Simulation summary

When a Ta atom (in C8H24N4Ta; bonded to 4 N, and to 2 O of the surface) of the adsorbed product of the step O-H* + Ta(NMe2)5 → O-Ta(NMe2)4* + HNMe2 on non-crystalline Ta2O5 carrying 4.7 OH per nm² of surface (adsorbed at a surface density of 0.79 × 10¹⁴ per cm²) is calculated with r2SCAN ΔSCF on r2SCAN+rVV10 geometries (remark: its lab check passed, but had no case like this; one small patch, and a learned potential made the glass; the surface is metastable, as it has a lower form; the product may have lower forms; less sure for a transition metal in a compound), the core-level Ta 4f7/2 binding-energy shift (relative to the substrate's own line) is -1.72 eV, the initial-state part of the Ta 4f7/2 shift (relative to the substrate's own line) is -1.46 eV and the final-state (screening) part of the Ta 4f7/2 shift (relative to the substrate's own line) is -0.26 eV.
When a surface Ta atom (bonded to 5 N and H; 0.7 Å below the adsorbate-free surface's top heavy atom) beside intact adsorbed Ta(NMe2)5 on bare cubic TaN(100), distorted (coverage 0.65 per nm²) is calculated with PBEsol ΔSCF on r2SCAN+rVV10 geometries (remark: its lab check passed, but had no case like this; the thin slab distorts; the surface is metastable, as it has a lower form; partly dissociated, with a bond stretched by over 18%; the slab is probably too thin, so it may be 0.4 eV off), the core-level Ta 4f7/2 binding-energy shift (relative to the substrate's own line) is -0.15 eV.